| Compound | Space group | Functional | Spin splitting at the bottom of the conduction band with the HSE06 hybrid functional [meV] | Linear spin-splitting coefficient at the conduction band minimum (HSE06) [eV Å] | HSE06 Rashba fraction of the CBM spin texture [%] | Valley splitting at the valence band maximum (HSE06) [meV] | Difference between the minimum direct gap and the fundamental gap (HSE06+SOC) [eV] |
|---|---|---|---|---|---|---|---|
| RbKAgSeCl | No. 36 | HSE06 with spin-orbit coupling | 0.000 | 0.01 | 0.00 | 0.000 | 0.01 |